Calculated properties

formula & symmetry & system & theory & density of states within about 0.4 eV of the Fermi level [states/eV per atom] & spin polarisation near the Fermi level [%] & net spin moment of the cell [μB] & largest spin moment on one atom [μB] \\
\hline
NiCoFe2B4 & No. 6 & Ga-for-Fe substitution (site 2 of 2), dopant: Ga, 12.5% & PBEsol & 0.481 & -5.80 & 0.858 & 0.409 \\